First-principles data

* Ru (Fm-3m, cubic), tensile axis ∥ [211], all other σ_ij = 0: DFT-r2SCAN tensile modulus at low strain 508 GPa